DFT results

formula & symmetry & case & method & remark & result \\
\hline
Ba8Sb4OH2 & I4/mmm & neutral H vacancy, 30-atom cell & LAK & - & net magnetic moment of the simulation cell (spin only) 1 μB; maximum local spin moment 0.044 μB \\
La$_9$In$_3$C$_2$ & P$\bar{3}$m1, no. 164 & neutral La vacancy (VLa) (14-fold site), supercell of 28 atoms & r2SCAN & - & D(E) averaged from about 0.4 eV below to about 0.4 eV above E$_F$ 0.761 states/eV per atom \\
Cs2AgNbS4 & Fddd & (010) surface, 17.6 Å film & PET-MAD-S 1.6+D3(BJ) (machine-learned potential) & - & surface energy 0.34 J m⁻² \\
LaZr$_2$Sn & Cmcm, no. 63 & (001) slab, 4.4 Å thin film & PBEsol & - & D(E) averaged from about 0.2 eV below to about 0.2 eV above E$_F$ 1.073 states/eV per atom \\
W & Pm$\bar{3}$n, no. 223 & substitutional Ag dopant (AgW) (14-fold site), doped with 12.5% silver & r2SCAN & - & avg. dopant–NN distance (14 neighbors) 2.943 Å; volumetric strain based on volume per atom 0.595 % \\
LaPdCd & P-62m & (10-10) surface, 6.6 Å film & PBEsol & - & work function 2.95 eV \\
Ta$_3$Mo$_{13}$ & Amm2, no. 38 & substitutional Nb on the Ta site (NbTa) (site 1 of 2), sublattice concentration 1/6 & HSE06 & - & energy of substitution 0.17 eV \\
ordered Cs$_{0.5}$K$_{0.5}$ZnAs & P$\bar{3}$m1, no. 164 & (11$\bar{2}$0) slab, 4.2 Å thin film & HSE12 & doubtful: it includes the strain energy of another functional's geometry & surface energy 0.35 J m⁻² \\
TbNi4Au & F-43m & neutral Au-on-Ni antisite, 24-atom cell & r2SCAN & - & D(E) averaged from about 0.4 eV below to about 0.4 eV above E$_F$ 0.980 states/eV per atom; spin polarization ratio near the Fermi energy -48.52 %; net magnetic moment of the simulation cell (spin only) 28.71 μB; maximum local spin moment 5.908 μB \\
Al$_3$B$_3$N$_5$P & Cm, no. 8 & neutral Al-on-B antisite defect (AlB) (next to 3 N), 36-atom supercell, referenced to the pure elements & r2SCAN+D3(BJ) & doubtful: the cells may differ in a second way, such as a distortion that only some of them made, so their differences needn't come from the stated change & formation enthalpy -2.55 eV \\
PdPtNi$_2$Ge$_2$ & P4mm, no. 99 & substitutional Si on the Ge site (SiGe) (next to 4 Ni, 1 Pd and 4 Pt), sublattice concentration 1/8 & HSE06 & - & D(E) averaged from about 0.4 eV below to about 0.4 eV above E$_F$ 0.147 states/eV per atom \\
Ag6TaNbTe8 & P-4m2 & Pb substituting for Ag (site 1 of 3), 1 in 12 & rMGGAC & - & net magnetic moment of the simulation cell (spin only) 0.996 μB; maximum local spin moment 0.491 μB \\